Calculated properties

Q: What does GGA-PBEsol give for the (100) surface of Mn4CuO8 [C2/m] (7.6 Å film)?
A: The electron affinity is 4.4 eV.

Q: What does WC give for the (100) surface of Rb4GaI5 [I4] (22.5 Å film)?
A: The electron affinity is 1.7 eV.

Q: What does HSE give for V<sub>H</sub><sup>0</sup> in perovskite NiLiH<sub>3</sub> (40-atom cell) (remark: doubtful)?
A: The mean density of states in a window of roughly ±0.4 eV centred on E<sub>F</sub> is 0.140 states/eV per atom.

Q: What does GGA-PBEsol give for a (010)-oriented film of AgPd<sub>5</sub>Ca<sub>6</sub> (about 15 Å thick ({110} on the underlying cubic axes))?
A: The lattice parameter a is 4.950 Å, the lattice parameter b is 6.971 Å, the mean distance to the closest neighbouring atom is 2.918 Å and the out-of-plane distance between the outermost atoms is 12.73 Å.

Task: estimate the optB88-vdW result for SnRhZrLi [F-43m].
Answer: CBM effective mass 2.75 m₀

Task: estimate the GGA-PBEsol result for a neutral Cu interstitial in SnGe4O9 [C2] (28-atom cell).
Answer: net spin magnetisation per cell 0.999 μ_B and highest spin magnetic moment among all atomic sites 0.190 μ_B

Task: estimate the GGA-PBEsol result for the (101) face of Ga<sub>3</sub>VNb<sub>4</sub> [I4/mcm] (4.4 Å film).
Answer: computed electronic band gap 0.0 eV

Q: What does DFT-LDA give for Pb<sub>Si</sub> in α-quartz silica (1 in 9) (remark: doubtful: it includes the strain energy of another functional's geometry)?
A: The energy of substitution is 7.3 eV.

Q: What does r²SCAN give for Sb<sub>Co</sub> in double perovskite WCoBa<sub>2</sub>O<sub>6</sub> (1 in 4)?
A: The lattice parameter a is 8.209 Å, the average distance from the dopant site to its 6 nearest neighbors is 2.166 Å and the ΔV<sub>atom</sub>/V<sub>atom</sub> is 4.493 %.

Q: What does HSE give for Nb<sub>2</sub>ZrHfN<sub>4</sub> [P3m1]?
A: The computed electronic band gap is 0.0 eV.

Q: What does r2SCAN-L give for Au substituting for Pd (4-fold site) in Y2Pd3AgAl4 [C222] (1 in 9) (remark: doubtful: it includes the strain energy of another functional's geometry)?
A: The energy of substitution is 0.4 eV.

Q: What does TM give for the (100) surface of LaPtGe3 [I4mm] (9.0 Å film)?
A: The workfunction is 3.8 eV.

Q: What does r2SCAN+rVV10 give for the (100) face of NiVLaP<sub>2</sub> [I-4m2] (5.7 Å film)?
A: The workfunction is 3.9 eV.

Task: estimate the PBEsol+D3(BJ) result for a sheet of InSiS3.
Answer: ionization potential 6.3 eV

Q: What does GGA-PBEsol give for a neutral Fe vacancy in FeRhNi6 [P4/mmm] (32-atom cell)?
A: The mean density of states in a window of roughly ±0.4 eV centred on E<sub>F</sub> is 1.303 states/eV per atom, the spin polarisation in the vicinity of the Fermi level is -49.05 %, the net spin magnetisation per cell is 28.02 μ_B and the highest spin magnetic moment among all atomic sites is 2.912 μ_B.

Q: What does GGA-PBEsol give for Cu<sub>2</sub>RhHf<sub>3</sub> [P4/mmm]?
A: The mean density of states in a window of roughly ±0.2 eV centred on E<sub>F</sub> is 1.056 states/eV per atom, the Hill shear modulus is 37.48 GPa, the aggregate Young's modulus Y (VRH) is 104.1 GPa, the elastic stiffness constant C<sub>11</sub> is 185.4 GPa, the elastic stiffness constant C<sub>12</sub> is 157.6 GPa and the elastic stiffness constant C<sub>13</sub> is 133.1 GPa.